formula; symmetry; method; result
Cl8 In1 Sn2 Tl1; P-1, no. 2; r2SCAN+rVV10; "zz component of the Sn electric-field-gradient tensor in its principal axis system -13.2 ×10²¹ V/m²; asymmetry parameter of the electric field gradient at Sn 0.53"
Ca1 Cr1 La1 O6 Ti1; Pc, no. 7; r2SCAN+U; "zz component of the Ti electric-field-gradient tensor in its principal axis system 0.35 ×10²¹ V/m²; asymmetry parameter of the electric field gradient at Ti 0.96; abs(CQ) for Ti 2.08 MHz; highest-frequency Ti NQR line 0.402 MHz"
Ag2 Ca1 F8 Si1; P2/m, no. 10; r²SCAN; "zz component of the Si electric-field-gradient tensor in its principal axis system -1.61 ×10²¹ V/m²; asymmetry parameter of the electric field gradient at Si 0.47"
O7 Rb6 Si2; P21/c, no. 14; r²SCAN; "zz component of the Si electric-field-gradient tensor in its principal axis system 3.89 ×10²¹ V/m²; asymmetry parameter of the electric field gradient at Si 0.05"
PdC10N2H10I2; C2/m, no. 12; r2SCAN+rVV10; "zz component of the N electric-field-gradient tensor in its principal axis system -4.27 ×10²¹ V/m²; asymmetry parameter of the electric field gradient at N 0.12; abs(CQ) for N 2.11 MHz; highest-frequency N NQR line 1.65 MHz; zz component of the I electric-field-gradient tensor in its principal axis system 55.0 ×10²¹ V/m²; asymmetry parameter of the electric field gradient at I 0.08"
Ca2 Mo1 O6 Sn1; P21/c, no. 14; r²SCAN; "zz component of the Mo electric-field-gradient tensor in its principal axis system -10.4 ×10²¹ V/m²; asymmetry parameter of the electric field gradient at Mo 0.21; abs(CQ) for Mo 5.53 MHz; highest-frequency Mo NQR line 1.64 MHz"
Br8 Na3 Tl3 Zn1; R-3m, no. 166; r2SCAN+rVV10; "zz component of the Zn electric-field-gradient tensor in its principal axis system 0.139 ×10²¹ V/m²; asymmetry parameter of the electric field gradient at Zn 0.00; abs(CQ) for Zn 0.409 MHz; highest-frequency Zn NQR line 0.123 MHz"
Pd1 Pt1 Rh1 Zr1; Pmmm, no. 47; r²SCAN; "zz component of the Zr electric-field-gradient tensor in its principal axis system -1.25 ×10²¹ V/m²; asymmetry parameter of the electric field gradient at Zr 0.96; abs(CQ) for Zr 5.31 MHz; highest-frequency Zr NQR line 1.41 MHz; zz component of the Rh electric-field-gradient tensor in its principal axis system -5.12 ×10²¹ V/m²; asymmetry parameter of the electric field gradient at Rh 0.12"
Cd3 O4 Tl1; Pmn21, no. 31; r²SCAN; "zz component of the Tl electric-field-gradient tensor in its principal axis system 2.70 ×10²¹ V/m²; asymmetry parameter of the electric field gradient at Tl 0.06"
K1 O6 Pu1 Sr2; P21/c, no. 14; r2SCAN+U; "zz component of the K electric-field-gradient tensor in its principal axis system -2.72 ×10²¹ V/m²; asymmetry parameter of the electric field gradient at K 0.16; abs(CQ) for K 3.96 MHz; highest-frequency K NQR line 1.99 MHz; zz component of the Sr electric-field-gradient tensor in its principal axis system 6.91 ×10²¹ V/m²; asymmetry parameter of the electric field gradient at Sr 0.81"
B3 Ir1 Nb1; Cmcm, no. 63; r²SCAN; "zz component of the Nb electric-field-gradient tensor in its principal axis system 4.24 ×10²¹ V/m²; asymmetry parameter of the electric field gradient at Nb 0.01; abs(CQ) for Nb 32.8 MHz; highest-frequency Nb NQR line 5.47 MHz"
Bi2 Nb1 Ti5; I4/mmm, no. 139; r²SCAN; "zz component of the Nb electric-field-gradient tensor in its principal axis system 10.6 ×10²¹ V/m²; asymmetry parameter of the electric field gradient at Nb 0.01; abs(CQ) for Nb 81.7 MHz; highest-frequency Nb NQR line 13.6 MHz; zz component of the Bi electric-field-gradient tensor in its principal axis system -2.91 ×10²¹ V/m²; asymmetry parameter of the electric field gradient at Bi 0.11"
Ag1 Au1 Ba1 Zn2; Imm2, no. 44; r²SCAN; "zz component of the Ba electric-field-gradient tensor in its principal axis system -2.48 ×10²¹ V/m²; asymmetry parameter of the electric field gradient at Ba 0.74; abs(CQ) for Ba 14.1 MHz; highest-frequency Ba NQR line 7.69 MHz; zz component of the Ag electric-field-gradient tensor in its principal axis system 4.35 ×10²¹ V/m²; asymmetry parameter of the electric field gradient at Ag 0.89"
VSb(PO4)2; P21/m; r2SCAN+U; "zz component of the V electric-field-gradient tensor in its principal axis system -11.5 ×10²¹ V/m²; asymmetry parameter of the electric field gradient at V 0.89; abs(CQ) for V 14.5 MHz; highest-frequency V NQR line 2.85 MHz; zz component of the Sb electric-field-gradient tensor in its principal axis system -27.3 ×10²¹ V/m²; asymmetry parameter of the electric field gradient at Sb 0.27"
C2H5NaO6P2Zn; P21/c, no. 14; r2SCAN+rVV10; "zz component of the Na electric-field-gradient tensor in its principal axis system -1.18 ×10²¹ V/m²; asymmetry parameter of the electric field gradient at Na 0.91; abs(CQ) for Na 2.96 MHz; highest-frequency Na NQR line 1.67 MHz; zz component of the Zn electric-field-gradient tensor in its principal axis system 2.48 ×10²¹ V/m²; asymmetry parameter of the electric field gradient at Zn 0.62"
Ca(ClO4)2·4H2O; P-1, no. 2; r2SCAN+rVV10; "zz component of the Ca electric-field-gradient tensor in its principal axis system -3.15 ×10²¹ V/m²; asymmetry parameter of the electric field gradient at Ca 0.58; abs(CQ) for Ca 3.10 MHz; highest-frequency Ca NQR line 0.642 MHz"
Au5 In1; C2/m, no. 12; r²SCAN; "zz component of the In electric-field-gradient tensor in its principal axis system -2.15 ×10²¹ V/m²; asymmetry parameter of the electric field gradient at In 0.07; abs(CQ) for In 40.2 MHz; highest-frequency In NQR line 6.70 MHz"
F6 Hf1 Ra1; R-3m, no. 166; r²SCAN; "zz component of the Ra electric-field-gradient tensor in its principal axis system 20.9 ×10²¹ V/m²; asymmetry parameter of the electric field gradient at Ra 0.00; zz component of the Hf electric-field-gradient tensor in its principal axis system -13.6 ×10²¹ V/m²; asymmetry parameter of the electric field gradient at Hf 0.00; abs(CQ) for Hf 1109 MHz; highest-frequency Hf NQR line 238 MHz"
Rb2Hg(CN)4; Fd-3m; r2SCAN+rVV10; "zz component of the Rb electric-field-gradient tensor in its principal axis system -4.39 ×10²¹ V/m²; asymmetry parameter of the electric field gradient at Rb 0.00; abs(CQ) for Rb 14.2 MHz; highest-frequency Rb NQR line 7.09 MHz; zz component of the Hg electric-field-gradient tensor in its principal axis system 0.00 ×10²¹ V/m²; zz component of the C electric-field-gradient tensor in its principal axis system -6.06 ×10²¹ V/m²"
C8H5F3N2O; P-1, no. 2; r2SCAN+rVV10; "zz component of the O electric-field-gradient tensor in its principal axis system -13.0 ×10²¹ V/m²; asymmetry parameter of the electric field gradient at O 0.63; abs(CQ) for O 8.07 MHz; highest-frequency O NQR line 2.27 MHz"
GaSnAsO6; P-31c; r²SCAN; "zz component of the As electric-field-gradient tensor in its principal axis system 0.90 ×10²¹ V/m²; asymmetry parameter of the electric field gradient at As 0.00; abs(CQ) for As 6.73 MHz; highest-frequency As NQR line 3.37 MHz; zz component of the O electric-field-gradient tensor in its principal axis system -12.5 ×10²¹ V/m²; asymmetry parameter of the electric field gradient at O 0.79"
Al4 Au3 La2 Sb1; P-4m2, no. 115; r²SCAN; "zz component of the La electric-field-gradient tensor in its principal axis system -6.20 ×10²¹ V/m²; asymmetry parameter of the electric field gradient at La 0.87; abs(CQ) for La 30.9 MHz; highest-frequency La NQR line 6.08 MHz; zz component of the Sb electric-field-gradient tensor in its principal axis system -18.4 ×10²¹ V/m²; asymmetry parameter of the electric field gradient at Sb 0.00"
Ni1 O6 Pb1 Pu1; P-31c, no. 163; r2SCAN+U; "zz component of the Pb electric-field-gradient tensor in its principal axis system -1.52 ×10²¹ V/m²; asymmetry parameter of the electric field gradient at Pb 0.00; zz component of the Ni electric-field-gradient tensor in its principal axis system -1.20 ×10²¹ V/m²; asymmetry parameter of the electric field gradient at Ni 0.00; abs(CQ) for Ni 4.68 MHz; highest-frequency Ni NQR line 2.34 MHz"
Y2Ni3AlSi4; P-4m2; r²SCAN; "zz component of the Y electric-field-gradient tensor in its principal axis system 4.53 ×10²¹ V/m²; asymmetry parameter of the electric field gradient at Y 0.12; zz component of the Al electric-field-gradient tensor in its principal axis system -1.03 ×10²¹ V/m²; asymmetry parameter of the electric field gradient at Al 0.00; abs(CQ) for Al 3.64 MHz; highest-frequency Al NQR line 1.09 MHz"
Cs1 Gd1 Se3 Zn1; Cmcm, no. 63; r2SCAN+rVV10; "zz component of the Cs electric-field-gradient tensor in its principal axis system 5.11 ×10²¹ V/m²; asymmetry parameter of the electric field gradient at Cs 0.51; abs(CQ) for Cs 0.424 MHz; highest-frequency Cs NQR line 0.088 MHz; zz component of the Gd electric-field-gradient tensor in its principal axis system 5.75 ×10²¹ V/m²; asymmetry parameter of the electric field gradient at Gd 0.27"
SrRh2Sb; R-3m; r²SCAN; "zz component of the Sb electric-field-gradient tensor in its principal axis system 12.4 ×10²¹ V/m²; asymmetry parameter of the electric field gradient at Sb 0.00; abs(CQ) for Sb 163 MHz; highest-frequency Sb NQR line 48.9 MHz"
Ac1 Hf2 Li1 N4; Cmcm, no. 63; r²SCAN; "zz component of the Li electric-field-gradient tensor in its principal axis system -0.08 ×10²¹ V/m²; asymmetry parameter of the electric field gradient at Li 0.88; abs(CQ) for Li 0.078 MHz; highest-frequency Li NQR line 0.044 MHz; zz component of the Ac electric-field-gradient tensor in its principal axis system -24.0 ×10²¹ V/m²; asymmetry parameter of the electric field gradient at Ac 0.60"
Ag1 Bi1 Yb1; P63mc, no. 186; r2SCAN+rVV10; "zz component of the Ag electric-field-gradient tensor in its principal axis system 1.54 ×10²¹ V/m²; asymmetry parameter of the electric field gradient at Ag 0.00; zz component of the Bi electric-field-gradient tensor in its principal axis system -0.66 ×10²¹ V/m²; asymmetry parameter of the electric field gradient at Bi 0.00; abs(CQ) for Bi 6.78 MHz; highest-frequency Bi NQR line 1.13 MHz"
Ag2 B1 Ba1 S4; I-42m, no. 121; r²SCAN; "zz component of the Ag electric-field-gradient tensor in its principal axis system 7.41 ×10²¹ V/m²; asymmetry parameter of the electric field gradient at Ag 0.00; zz component of the Ba electric-field-gradient tensor in its principal axis system -2.79 ×10²¹ V/m²; asymmetry parameter of the electric field gradient at Ba 0.00; abs(CQ) for Ba 15.9 MHz; highest-frequency Ba NQR line 7.96 MHz"
Ba2Mg2Ag; C2/c; r²SCAN; "zz component of the Ba electric-field-gradient tensor in its principal axis system -4.35 ×10²¹ V/m²; asymmetry parameter of the electric field gradient at Ba 0.67; abs(CQ) for Ba 24.8 MHz; highest-frequency Ba NQR line 13.3 MHz; zz component of the Mg electric-field-gradient tensor in its principal axis system 0.57 ×10²¹ V/m²; asymmetry parameter of the electric field gradient at Mg 0.57"
Nb2 Pt1 S4 Se2; C2/m, no. 12; r2SCAN+rVV10; "zz component of the Nb electric-field-gradient tensor in its principal axis system 4.75 ×10²¹ V/m²; asymmetry parameter of the electric field gradient at Nb 0.79; abs(CQ) for Nb 36.8 MHz; highest-frequency Nb NQR line 5.80 MHz; zz component of the Se electric-field-gradient tensor in its principal axis system -3.68 ×10²¹ V/m²; asymmetry parameter of the electric field gradient at Se 0.56"
Bi2 S2 Se1; R-3m, no. 166; r2SCAN+rVV10; "zz component of the S electric-field-gradient tensor in its principal axis system -3.71 ×10²¹ V/m²; asymmetry parameter of the electric field gradient at S 0.00; abs(CQ) for S 6.23 MHz; highest-frequency S NQR line 3.11 MHz"